Calculated properties

Task: estimate the transition-state theory on optB88-vdW//r²SCAN+rVV10 result for butanal adsorbed on bare W(110) (1.13 nm² cell, gas at 10 Pa) (remark: not checked against measurements).
Answer: log10 of the equilibrium site occupancy (fraction of sites) by the intact molecule at 250 °C, neglecting reactions 0.0

Task: estimate the transition-state theory on optB88-vdW//r²SCAN+rVV10 result for bis(ethylcyclopentadienyl)ruthenium adsorbed on a full inhibitor layer of trimethoxy(propyl)silane (bound by Si(nPr)(OMe)3 + H* → SiC5H13O2* + CH4O; 2.8 per nm²), less one molecule per cell, on amorphous SiO₂ surface bearing 4.1 OH groups per nm² (1.45 nm² surface unit cell, gas-phase pressure of 10 Pa) (remark: not checked against measurements; one patch of a glass that a learned potential made; the slab has a lower form; with estimated vibrations).
Answer: log10 of the equilibrium site occupancy (fraction of sites) by the intact molecule at 250 °C, neglecting reactions -4.6

Task: estimate the transition-state theory on rev-vdW-DF2//r²SCAN+rVV10 result for HfCl4 adsorbed on a full inhibitor layer of methanesulfonic acid (bound by MeSO3H + NH2* → CH3SO3* + NH3; 3.4 per nm²) on amorphous Si3N4 with 4.3 NH2 and 4.3 NH per nm² (1.16 nm² cell, gas at 10 Pa) (remark: not checked against measurements; one patch of a glass that a learned potential made; the slab has a lower form; with estimated vibrations).
Answer: log10 of the equilibrium site occupancy (fraction of sites) by the intact molecule at 250 °C, neglecting reactions -2.8

Q: What does transition-state theory on r²SCAN+rVV10 give for tetrakis(dimethylamido)hafnium adsorbed on a full inhibitor layer of butanethiol (bound by BuSH → C4H9S* + ½ H2; 5.6 per nm²) on bare TiN(100) slab (1.78 nm² surface unit cell, gas-phase pressure of 10 Pa) (remark: not checked against measurements; its electronic state is in doubt; the reference layer relaxed to a lower form; with estimated vibrations)?
A: The log10 of the equilibrium site occupancy (fraction of sites) by the intact molecule at 250 °C, neglecting reactions is -10.8.

Q: What does transition-state theory on optB88-vdW//r²SCAN+rVV10 give for (tert-butyl)(dimethylamino)dimethylsilane adsorbed on bare Ru(0001) surface (1.01 nm² surface unit cell, gas-phase pressure of 10 Pa) (remark: not checked against measurements)?
A: The log10 of the equilibrium site occupancy (fraction of sites) by the intact molecule at 250 °C, neglecting reactions is -5.9.

Q: What does transition-state theory on optB88-vdW//r²SCAN+rVV10 give for MoCl5 adsorbed on a full inhibitor layer of 1-octanethiol (bound by OctSH + OH* → C8H17S* + H2O; 4.5 per nm²) on amorphous Al₂O₃ surface bearing 7.2 OH groups per nm² (1.11 nm² surface unit cell, gas-phase pressure of 10 Pa) (remark: not checked against measurements; one patch of a glass that a learned potential made; the slab has a lower form; with estimated vibrations)?
A: The log10 of the equilibrium site occupancy (fraction of sites) by the intact molecule at 400 °C, neglecting reactions is -8.4.

Q: What does transition-state theory on r²SCAN+rVV10 give for tetrakis(dimethylamido)hafnium adsorbed on a full inhibitor layer of ethanethiol (bound by EtSH → C2H5S* + ½ H2; 6.1 per nm²), less one molecule per cell, on bare Cu(111) surface (1.48 nm² surface unit cell, gas-phase pressure of 10 Pa) (remark: not checked against measurements; with estimated vibrations)?
A: The log10 of the equilibrium site occupancy (fraction of sites) by the intact molecule at 250 °C, neglecting reactions is -8.6.

Task: estimate the transition-state theory on ωB97M-V//r²SCAN+rVV10 result for 1-hexene adsorbed on amorphous HfO2 with 6.7 OH per nm² (1.19 nm² cell, gas at 10 Pa) (remark: not checked against measurements; one patch of a glass that a learned potential made).
Answer: log10 of the equilibrium site occupancy (fraction of sites) by the intact molecule at 250 °C, neglecting reactions -4.5

Task: estimate the transition-state theory on rev-vdW-DF2//r²SCAN+rVV10 result for tetrakis(dimethylamido)hafnium adsorbed on a full inhibitor layer of acetic acid (bound by AcOH + OH* → C2H3O2* + H2O; 5.6 per nm²) on Cu2O(100) with 5.6 bridging OH per nm² (a model of copper's native oxide) (1.43 nm² cell, gas at 10 Pa) (remark: not checked against measurements; with estimated vibrations).
Answer: log10 of the equilibrium site occupancy (fraction of sites) by the intact molecule at 250 °C, neglecting reactions -17.9

Task: estimate the transition-state theory on rev-vdW-DF2//r²SCAN+rVV10 result for trimethylindium adsorbed on a full inhibitor layer of aniline (bound by aniline → C6H6N* + ½ H2; 2.6 per nm²) on bare Mo(110) (1.54 nm² cell, gas at 10 Pa) (remark: not checked against measurements; its electronic state is in doubt; with estimated vibrations).
Answer: log10 of the equilibrium site occupancy (fraction of sites) by the intact molecule at 250 °C, neglecting reactions -6.8

Task: estimate the transition-state theory on rev-vdW-DF2//r²SCAN+rVV10 result for acetylacetone (enol) adsorbed on bare C54 TiSi₂(001) surface (1.57 nm² surface unit cell, gas-phase pressure of 10 Pa) (remark: not checked against measurements; the slab has a lower form).
Answer: log10 of the equilibrium site occupancy (fraction of sites) by the intact molecule at 250 °C, neglecting reactions 0.0

Q: What does transition-state theory on optB88-vdW//r²SCAN+rVV10 give for tricarbonyl(trimethylenemethane)ruthenium adsorbed on a full inhibitor layer of 3-hexyne (bound by hexyne + H* → C6H11*; 2.7 per nm²), less one molecule per cell, on amorphous TiO₂ surface bearing 4.1 OH groups per nm² (1.46 nm² surface unit cell, gas-phase pressure of 10 Pa) (remark: not checked against measurements; one patch of a glass that a learned potential made; with estimated vibrations)?
A: The log10 of the equilibrium site occupancy (fraction of sites) by the intact molecule at 250 °C, neglecting reactions is -5.8.

Q: What does transition-state theory on ωB97M-V//r²SCAN+rVV10 give for SiH4 adsorbed on Si0.5Ge0.5(100)-(2×1), with one Cl on each dimer atom (1.22 nm² cell, gas at 10 Pa) (remark: not checked against measurements; one random arrangement of the alloy)?
A: The log10 of the equilibrium site occupancy (fraction of sites) by the intact molecule at 250 °C, neglecting reactions is -8.0.